1. SbO + Br channel of gas-phase SbOBr dissociation: B2GP-PLYP-D3(BJ)//ωB97X-D3(BJ) (remark: not checked against measurements) energy required to break the bond at T = 0 K 2.83 eV
2. GeF3 + Cl channel of gas-phase GeF3Cl dissociation: B2GP-PLYP-D3(BJ)//ωB97X-D3(BJ) (remark: not checked against measurements) energy required to break the bond at T = 0 K 3.97 eV
3. the gas-phase dissociation Ir(Me-amd)(C2H4) → Ir(Me-amd) + C2H4, Me-amd: N,N'-dimethylacetamidinato: ωB97M-V//ωB97X-D3(BJ) (remark: not checked against measurements) energy required to break the bond at T = 0 K 2.57 eV
4. gas-phase dissociation HfCp2(OH)2 → HfCp(OH)2 + Cp: B2GP-PLYP-D3(BJ)//ωB97X-D3(BJ) (remark: not checked against measurements) energy required to break the bond at T = 0 K 3.84 eV
5. gas-phase dissociation Zn(iPr)2 → Zn(iPr) + iPr: PBE0-D3(BJ)//ωB97X-D3(BJ) (remark: not checked against measurements) energy required to break the bond at T = 0 K 2.35 eV
6. gas-phase dissociation GaMe(Me-amd) → GaMe + Me-amd, Me-amd: N,N'-dimethylacetamidinato: ωB97M-V//ωB97X-D3(BJ) (remark: not checked against measurements) energy required to break the bond at T = 0 K 2.18 eV
7. GeH3(SH) → GeH3 + SH (gas phase): B2GP-PLYP-D3(BJ)//ωB97X-D3(BJ) (remark: not checked against measurements) energy required to break the bond at T = 0 K 3.28 eV
8. AlI + I channel of gas-phase AlI2 dissociation: ωB97M-V//ωB97X-D3(BJ) (remark: not checked against measurements) energy required to break the bond at T = 0 K 1.44 eV
9. gas-phase dissociation Rh(EtCp)(CO)2 → Rh(EtCp)(CO) + CO: B2GP-PLYP-D3(BJ)//ωB97X-D3(BJ) (remark: not checked against measurements; a ground state's spin is unsure) energy required to break the bond at T = 0 K 2.48 eV
10. C2H5F → CH2F + CH3 (gas phase), parent molecule: fluoroethane: PBE0-D3(BJ)//ωB97X-D3(BJ) (remark: not checked against measurements) energy required to break the bond at T = 0 K 3.83 eV
11. gas-phase dissociation Ru(EtCp)Me(CO)2 → Ru(EtCp)(CO)2 + CH3: PBE0-D3(BJ)//ωB97X-D3(BJ) (remark: not checked against measurements) energy required to break the bond at T = 0 K 2.27 eV
12. gas-phase atomization of MgI to Mg + I: B2GP-PLYP-D3(BJ)//ωB97X-D3(BJ) (remark: not checked against measurements) energy required to break the bond at T = 0 K 1.98 eV
13. gas-phase dissociation TaCl2(OEt) → TaCl2 + OEt: r²SCAN-D4//ωB97X-D3(BJ) (remark: not checked against measurements; a ground state's spin is unsure; a structure keeps a stray imaginary mode) energy required to break the bond at T = 0 K 4.93 eV
14. the gas-phase dissociation GeHI3 → GeHI2 + I: CCSD(T)//ωB97X-D3(BJ) (remark: not checked against measurements) energy required to break the bond at T = 0 K 2.49 eV
15. AlCl2 + H channel of gas-phase AlHCl2 dissociation: PBE0-D3(BJ)//ωB97X-D3(BJ) (remark: not checked against measurements) energy required to break the bond at T = 0 K 3.35 eV
16. gas-phase dissociation Ta(NtBu)(OH) → Ta(OH) + NtBu: ωB97M-V//ωB97X-D3(BJ) (remark: not checked against measurements; spin-contaminated) energy required to break the bond at T = 0 K 5.96 eV
17. C2H3 + O channel of gas-phase CH2CHO dissociation, parent molecule: vinoxy radical: ωB97M-V//ωB97X-D3(BJ) (remark: not checked against measurements) energy required to break the bond at T = 0 K 5.51 eV
18. gas-phase dissociation GeMe3(SiH3) → GeMe2(SiH3) + CH3: CCSD(T)//ωB97X-D3(BJ) (remark: not checked against measurements) energy required to break the bond at T = 0 K 3.32 eV
19. the gas-phase dissociation VCp → V + Cp: B2GP-PLYP-D3(BJ)//ωB97X-D3(BJ) (remark: not checked against measurements; a ground state's spin is unsure) energy required to break the bond at T = 0 K 3.50 eV
20. gas-phase dissociation AlMe2(O2CH) → AlMe2 + O2CH: PBE0-D3(BJ)//ωB97X-D3(BJ) (remark: not checked against measurements) energy required to break the bond at T = 0 K 5.75 eV
21. VCl3(SH) → VCl3 + SH (gas phase): ωB97M-V//ωB97X-D3(BJ) (remark: not checked against measurements; unsure, as CCSD(T) disagrees) energy required to break the bond at T = 0 K 2.02 eV
22. gas-phase dissociation Ru(CO)(CNMe) → Ru(CNMe) + CO, CNMe: methyl isocyanide: r²SCAN-D4//ωB97X-D3(BJ) (remark: not checked against measurements; a ground state's spin is unsure) energy required to break the bond at T = 0 K 2.30 eV
23. CBrI2 + Br channel of gas-phase CBr2I2 dissociation: ωB97M-V//ωB97X-D3(BJ) (remark: not checked against measurements) energy required to break the bond at T = 0 K 2.17 eV
24. SnH + H channel of gas-phase SnH2 dissociation: r²SCAN-D4//ωB97X-D3(BJ) (remark: not checked against measurements) energy required to break the bond at T = 0 K 2.52 eV